First-principles data

An O atom (bonded to 2 Zn at 1.94 to 2.06 Å, 1 Ga at 1.97 Å and 1 In at 2.14 Å; 2.8 Å from the defect's centre; 3.4 Å into the amorphous InGaZnO4 from the interface) at an O vacancy with added N (charge -1; 0.9 Å into the amorphous InGaZnO4 from the interface) in a stack of amorphous SiO₂ on an amorphous InGaZnO₄ substrate was studied in DFT-HSE06 (remark: one small model of the interface), where its IAO partial charge on O in the ground state equals -1.05 e.